Calculated properties

When C18H12N2O2 (C2) (at 2 GPa) is calculated with r2SCAN+D3(BJ), the softest optical mode frequency at q = 0 (negative if unstable) is 67.43 cm^-1.
When CuInSrS2Se (Cmcm, no. 63) is calculated with DFT (r2SCAN), the calculated direct gap Eg,dir is 0.609 eV.
We ran DD-r2SCANH on Mg4RbPAs2 (P4/mmm, no. 123) and found that its calculated Eg is 2.16 eV.
We ran PET-MAD-S 1.6 (machine-learned potential) on Zn3SeTe2 (I-4m2) and found that its C44 is 35.59 GPa, its ν (Hill average) is 0.276, its aggregate compressional wave velocity VP is 3.932 km s⁻¹, its polycrystalline shear wave velocity is 2.186 km s⁻¹ and its Debye temperature from elastic constants is 243.1 K.